Simulation summary

| formula | system | theory | remark | stable charge with the Fermi level at the VBM of 4H-SiC [e] | stable charge with the Fermi level at the CBM of 4H-SiC [e] |
|---|---|---|---|---|---|
| C-for-Si substitution in the near-interface region of SiO2 on polar-oriented 4H-SiC | in 4H-SiC at a depth of 1.4 Å from its C-face (000-1) interface with SiO2 (no. 2), 4 C in the site's first shell | HISS | one site in one model; shallow levels aren't counted; includes a wider rearrangement of the stack | 2 | 0.00 |